First-principles data

Crystal, Space group, observed, Theory, Remark, Result
In₀.₅₆₂₅Ga₀.₄₃₇₅As₀.₁₂₅P₀.₈₇₅/In₀.₁₂₅Al₀.₆₈₇₅Ga₀.₁₈₇₅As₀.₈₇₅P₀.₁₂₅ interface grown on GaAs(001), -, -, HSE06 + spin-orbit coupling, -, conduction band offset ΔEc (positive if lower in In₀.₅₆₂₅Ga₀.₄₃₇₅As₀.₁₂₅P₀.₈₇₅) 0.206 eV; valence band offset ΔEv (positive if lower in In₀.₁₂₅Al₀.₆₈₇₅Ga₀.₁₈₇₅As₀.₈₇₅P₀.₁₂₅) 0.0431 eV; calculated bandgap of In₀.₅₆₂₅Ga₀.₄₃₇₅As₀.₁₂₅P₀.₈₇₅ 1.67 eV; calculated bandgap of In₀.₁₂₅Al₀.₆₈₇₅Ga₀.₁₈₇₅As₀.₈₇₅P₀.₁₂₅ 1.92 eV
Ni(111) on SiO2(001) (α-cristobalite structure), -, -, r2SCAN+rVV10, -, vertical distance across the interface 1.45 angstrom
"cubic SrTiO₃(100) on a cubic RbF(100) substrate, fit 2", -, -, r2SCAN+rVV10, -, work of interfacial separation 0.579 J/m^2; minimum atom–atom distance between film and substrate 1.95 angstrom; interface dipole 2.18 eV
cubic SrTiO₃(110) covered by cubic SiGe(110), -, -, r2SCAN+rVV10 with HSE06 band edges, -, valence band offset ΔEv (positive if lower in SrTiO₃) 3.26 eV; conduction band offset ΔEc (positive if lower in SrTiO₃) 0.935 eV
Pnma GeS(100) on C2/c Nb2O5(100), -, -, r2SCAN+rVV10 with HSE06 band edges, -, valence band offset ΔEv (positive if lower in Nb₂O₅) 3.77 eV; conduction band offset ΔEc (positive if lower in Nb₂O₅) 1.35 eV
InAs/In₀.₆₂₅Ga₀.₃₇₅As₀.₅₆₂₅Sb₀.₄₃₇₅ interface grown on In₀.₆₈₇₅Ga₀.₃₁₂₅As(001), -, -, HSE06 + spin-orbit coupling, -, conduction band offset ΔEc (positive if lower in InAs) 0.331 eV; valence band offset ΔEv (positive if lower in In₀.₆₂₅Ga₀.₃₇₅As₀.₅₆₂₅Sb₀.₄₃₇₅) -0.391 eV; calculated bandgap of InAs 0.318 eV; calculated bandgap of In₀.₆₂₅Ga₀.₃₇₅As₀.₅₆₂₅Sb₀.₄₃₇₅ 0.258 eV
Fm-3m YSe(100) on F-43m GaP(100), -, -, r2SCAN+rVV10 with HSE06 band edges, this method failed a lab check: a barrier's change between two metals on one substrate, electron Schottky barrier 1.01 eV; hole Schottky barrier 1.20 eV
tetragonal Sn(100) on tetragonal Sr₂TiO₄(001), -, -, r2SCAN+rVV10 with HSE06 band edges, this method failed a lab check: a barrier's change between two metals on one substrate, electron Schottky barrier 0.335 eV; hole Schottky barrier 3.20 eV
"cubic CuAu₃(110) on an orthorhombic Ba₃P₄(010) substrate, fit 3", -, -, r2SCAN+rVV10, -, minimum atom–atom distance between film and substrate 2.26 angstrom; interface dipole 1.99 eV
1L-MoS₂/1L-PbFI, -, -, r2SCAN+rVV10, -, Eb 12.9 meV/Å^2; d_interlayer 3.60 angstrom; interface dipole 0.148 eV
monoclinic NbAs₂(101̄) on a cubic CaTe(100) substrate, -, -, r2SCAN+rVV10, this method failed a lab check: work of separation, work of interfacial separation 0.568 J/m^2
"monoclinic CuAl(001) on a rhombohedral RbLaS₂(0001) substrate, fit 2", -, -, r2SCAN+rVV10, this method failed a lab check: work of separation, work of interfacial separation 0.259 J/m^2
Fm-3m BaO(100) on I-42d CuInSe2(110), -, -, r2SCAN+rVV10 with HSE06 band edges, -, valence band offset ΔEv (positive if lower in CuInSe₂) -1.26 eV; conduction band offset ΔEc (positive if lower in CuInSe₂) 1.23 eV
cubic TiN(100) on monoclinic HgCdO₂(100), -, -, r2SCAN+rVV10 with HSE06 band edges, this method failed a lab check: a barrier's change between two metals on one substrate, electron Schottky barrier -0.0228 eV; hole Schottky barrier 1.87 eV
1L-PtTe₂/1L-In2Se3-tet, -, -, r2SCAN+rVV10 with HSE06 band edges, this method failed a lab check: barrier for holes, valence band offset ΔEv (positive if lower in PtTe₂) -0.902 eV
cubic Nb(110) on a tetragonal La₂O₂Te(103) substrate, -, -, r2SCAN+rVV10, -, minimum atom–atom distance between film and substrate 2.13 angstrom; interface dipole 2.22 eV
rhombohedral Mo₃Te₄(011̄2) on cubic BN(110), -, -, r2SCAN+rVV10 with HSE06 band edges, this method failed a lab check: a barrier's change between two metals on one substrate, electron Schottky barrier 3.39 eV; hole Schottky barrier 2.40 eV
Al0.3125Ga0.6875As0.5P0.5/GaAs0.9375P0.0625 on GaAs(001), -, -, HSE06 + spin-orbit coupling, -, conduction band offset ΔEc (positive if lower in Al₀.₃₁₂₅Ga₀.₆₈₇₅As₀.₅P₀.₅) -0.165 eV; valence band offset ΔEv (positive if lower in GaAs₀.₉₃₇₅P₀.₀₆₂₅) -0.317 eV; calculated bandgap of Al₀.₃₁₂₅Ga₀.₆₈₇₅As₀.₅P₀.₅ 1.84 eV; calculated bandgap of GaAs₀.₉₃₇₅P₀.₀₆₂₅ 1.35 eV
cubic TlCl(100) on a hexagonal ZnO(112̄0) substrate, -, -, r2SCAN+rVV10, -, work of interfacial separation 0.466 J/m^2; minimum atom–atom distance between film and substrate 2.55 angstrom; interface dipole -0.784 eV
"cubic Si(111) covered by cubic Rb₂O(110), fit 2", -, -, r2SCAN+rVV10 with HSE06 band edges, -, valence band offset ΔEv (positive if lower in Si) -1.58 eV; conduction band offset ΔEc (positive if lower in Si) 0.0468 eV
tetragonal Ti₅Te₄(110) on a cubic TiN(100) substrate, -, -, r2SCAN+rVV10, -, work of interfacial separation 0.814 J/m^2; minimum atom–atom distance between film and substrate 2.12 angstrom; contact potential difference V_CPD 0.993 eV
LaY₂Au₃, P2₁/m, -, r2SCAN, -, D_calc 10.03 g/cm^3; ΔE vs. competing phases 7 meV/atom; E_coh 4.67 eV/atom; total DOS at the Fermi energy 0.70 per eV per atom
orthorhombic YSi(010) on a rhombohedral Al₂O₃(011̄2) substrate, -, -, r2SCAN+rVV10, this method failed a lab check: work of separation, work of interfacial separation 1.13 J/m^2
"cubic Cu(110) on a cubic SrZrO₃(110) substrate, fit 2", -, -, r2SCAN+rVV10, -, minimum atom–atom distance between film and substrate 1.88 angstrom; interface dipole 1.24 eV
rhombohedral BaSiF₆(112̄0) on a tetragonal CuGaS₂(101) substrate, -, -, r2SCAN+rVV10, -, work of interfacial separation 0.249 J/m^2; minimum atom–atom distance between film and substrate 2.06 angstrom; interface dipole -0.851 eV
Ca2ScO3, Immm, -, r2SCAN, -, total magnetic moment per atom 0.00 Bohr magnetons per atom
hexagonal Re(0001) on a tetragonal CaCrO₄(100) substrate, -, -, r2SCAN+rVV10, -, minimum atom–atom distance between film and substrate 1.96 angstrom; interface dipole -0.0269 eV
P63mc ZnO(10-10) on F-43m SiC(111)B, -, "the interface of SiC with ZnO: valence band offset = 1.61 eV (in size, film, on 4H-SiC, type-II), conduction band offset = 1.5 eV (in size, film, on 4H-SiC, type-II)", r2SCAN+rVV10 with HSE06 band edges, -, valence band offset ΔEv (positive if lower in SiC) -2.28 eV; conduction band offset ΔEc (positive if lower in SiC) -1.98 eV
"hexagonal Ti₂AlC(0001) on a cubic CdS(110) substrate, fit 3", -, -, r2SCAN+rVV10, this method failed a lab check: work of separation, work of interfacial separation 2.79 J/m^2
1L-BiITe/1L-MoSe₂, -, -, r2SCAN+rVV10, -, Eb 14.0 meV/Å^2; d_interlayer 3.61 angstrom; interface dipole -0.0224 eV
orthorhombic BaCu₂Se₂(001) on a tetragonal CuAlS₂(110) substrate, -, -, r2SCAN+rVV10, -, work of interfacial separation 0.817 J/m^2; minimum atom–atom distance between film and substrate 2.19 angstrom; interface dipole -0.656 eV
CdS/Cd₀.₁₈₇₅Mg₀.₈₁₂₅S interface grown on Cd₀.₅Mg₀.₅S(001), -, -, HSE06 + spin-orbit coupling, -, conduction band offset ΔEc (positive if lower in CdS) 1.08 eV; valence band offset ΔEv (positive if lower in Cd₀.₁₈₇₅Mg₀.₈₁₂₅S) 0.677 eV; calculated bandgap of CdS 2.08 eV; calculated bandgap of Cd₀.₁₈₇₅Mg₀.₈₁₂₅S 3.84 eV